First-principles data

a Si dangling bond (backed by two Si and one O) near the interface of HfO2 on Si(001), 0.4 Å into the Si from interface 1, the upper (001) face of Si against HfO2, total charge 0, reaction: Si-H + H2O → Si-OH + H2 by r2SCAN+rVV10 (remark: one path at one site in one model; more than one step, with one saddle converged; not checked against measurements) => transition-state energy relative to the isolated neutral passivated site and gas-phase H2O 1.06 eV